Computed values

With rev-vdW-DF2, we obtain for Rh(cod) adsorbed on Rh(211) (cod: 1,5-cyclooctadiene) a shortest bond between an Rh atom of the adsorbate and an Rh atom of the surface of 2.61 angstrom, a length of the longest Rh-C bond within the adsorbed species of 2.19 angstrom and a r_max(C–C), adsorbate-internal bonds of 1.54 angstrom.